DFT results

- trigonal InGa2AlTe4 (P3m1, trigonal): DFT-HSE06 computed electronic band gap 1.1 eV
- monoclinic GdIn31O48 (P2, monoclinic): DFT-HSE06 computed electronic band gap 2.7 eV
- orthorhombic Gd2GaTaO7 (Imma, orthorhombic): DFT-HSE06 computed electronic band gap 4.5 eV
- rhombohedral Na2Sr2Th3N6 (R-3m, rhombohedral): DFT-HSE06 computed electronic band gap 2.2 eV
- orthorhombic NbV5Ni4Si2 (Imma, orthorhombic): DFT-r2SCAN computed electronic band gap 0.0 eV
- trigonal Ir5Pt6Cu4 (P-3m1, trigonal): DFT-r2SCAN computed electronic band gap 0.0 eV
- orthorhombic ordered Na1.5Li0.5O (Ibam, orthorhombic): DD-RSH-CAM computed electronic band gap 6.2 eV
- HgBrCl (Pnma): DFT-HSE06 computed electronic band gap 3.5 eV
- orthorhombic strontium peroxide (Pna21, orthorhombic): DFT-HSE06 computed electronic band gap 5.5 eV
- monoclinic TlBi7Ga16O36 (Pm, monoclinic): r2SCANh computed electronic band gap 2.4 eV
- orthorhombic zinc titanium nitride (Pna21, orthorhombic): DFT-HSE06 computed electronic band gap 3.5 eV
- monoclinic RbLi2Bi3Te3S3 (C2/m, monoclinic): DFT-HSE06 computed electronic band gap 1.8 eV
- Co6O7(OH)5 (P1): r2SCAN+U computed electronic band gap 0.6 eV
- BaAu2O2 (I41/amd): DFT-HSE06 computed electronic band gap 2.5 eV
- monoclinic RhIrB2 (C2/m, monoclinic): DFT-r2SCAN computed electronic band gap 0.0 eV
- tetragonal Ti4W8Au3 (I4/mmm, tetragonal): DFT-PBEsol computed electronic band gap 0.0 eV
- monoclinic Tl2HgCdInTa3O14 (C2/m, monoclinic): DD-RSH-CAM with spin-orbit coupling computed electronic band gap 2.4 eV
- monoclinic calcium nitride (C2/m, monoclinic): DFT-HSE06 computed electronic band gap 1.1 eV [experiment: Ca3N2 (α, anti-bixbyite, Ia-3): band gap = 1.55 eV]
- orthorhombic LaHfNbO6 (Pna21, orthorhombic): DFT-HSE06 computed electronic band gap 5.2 eV
- orthorhombic ordered Ga0.75Al0.25N (Amm2, orthorhombic): DFT-HSE06 computed electronic band gap 3.5 eV [experiment: Ga0.75Al0.25N (alloy, amorphous): optical gap = 4.1 eV (film, from transmission cutoff near 300 nm, UV-visible transmission)]
- rhombohedral MoTeO6 (R-3, rhombohedral): DFT-HSE06 computed electronic band gap 2.9 eV
- tetragonal LaMg2TaN4 (I-42m, tetragonal): DFT-r2SCAN computed electronic band gap 3.0 eV
- monoclinic Hf2ZrTi2Os5Ir5Al5 (C2, monoclinic): DFT-HSE06 computed electronic band gap 1.1 eV
- tetragonal strontium chromite (P4/mmm, tetragonal): r2SCAN+U computed electronic band gap 0.3 eV
- Tl2CdO2 (R-3m): DD-r2SCANH with spin-orbit coupling computed electronic band gap 1.4 eV
- monoclinic Sr3NiCu3 (C2/m, monoclinic): DFT-r2SCAN computed electronic band gap 0.0 eV
- Sc2AsS (P63/mmc): DFT-r2SCAN computed electronic band gap 0.0 eV
- rhombohedral aluminum carbide: DFT-r2SCAN computed electronic band gap 1.7 eV [experiment: band gap = 3.0 eV (approximate value)]
- AcTaO4 (I41/a): DFT-r2SCAN computed electronic band gap 5.6 eV
- SrCu2O4 (I41/a): DFT-HSE06 computed electronic band gap 2.3 eV
- tetragonal LiMgBN2 (I-4m2, tetragonal), start: r²SCAN: GW (G0W0 from r2SCAN) computed electronic band gap 4.9 eV
- tetragonal SrCuN (P4/mmm, tetragonal): DFT-HSE06 computed electronic band gap 0.0 eV